Computed values

Q: What does RPBE give for the exchange of a host Al atom with a neighboring Al vacancy in tantalum trialuminide (I4/mmm, No. 139) (initial site Al 2b, final site Al 4d, hop distance 2.86 Å, jump vector [0, -0.5, 0.25] in crystal coordinates, Strukturbericht D0_22) (remark: not checked against measurements)?
A: The energy barrier is 0.73 eV and the energy barrier of the reverse jump is 1.21 eV.

Q: What does HISS give for the Y_{Hf} defect in monoclinic hafnium dioxide (P2_1/c, No. 14) (spin magnetic moments of 1 and 0 μB in charge states 0 and -1, respectively) (remark: the same atoms are lower as another defect; such values missed their lab check)?
A: The effective phonon energy (charge 0, along the 0/-1 configuration coordinate) is 26 meV, the relaxation energy (charge -1, from the geometry of charge 0) is 1.47 eV, the Huang Rhys factor (charge -1, from the geometry of charge 0) is 46, the effective phonon energy (charge -1, along the 0/-1 configuration coordinate) is 28 meV and the emission width at 0 K (electron capture at charge 0) is 0.55 eV.

Task: estimate the RPBE//rev-vdW-DF2 result for the reaction H2* + O* → OH* + H* on Ru(10-15) (remark: not checked against measurements).
Answer: reaction energy (each species adsorbed separately) -0.30 eV

Q: What does r2SCAN+rVV10//rev-vdW-DF2 give for C–O bond scission of adsorbed CO to C* and O* on Rh(111) (remark: not checked against measurements; the slab's lower magnetic state isn't used)?
A: The reaction energy (each species adsorbed separately) is 0.79 eV.